Calculated properties

Task: estimate the PET-MAD-S 1.6 (machine-learned potential) result for Cs2PtClF5 [I4mm] (remark: doubtful: the cell and its end members may not have kept one structure).
Answer: mixing enthalpy with respect to Fm-3m Cs2PtF6 and Fm-3m Cs2PtCl6 22.11 meV atom⁻¹